When Ba on K's site in K2Na4Be2O5 (P42/mnm) (in the growth that favours it most) is calculated with r2SCAN with HSE06 band edges (remark: further charges may be stable), the formation energy with Fermi level in mid gap is -0.32 eV.

When sulfur diffusion via vacancies in manganese scandium sulfide (MnSc₃S₆) (R3) (path: the easiest that leads in all three directions) is calculated with r2SCAN on a learned potential's paths, the migration barrier in all three directions is 0.98 eV.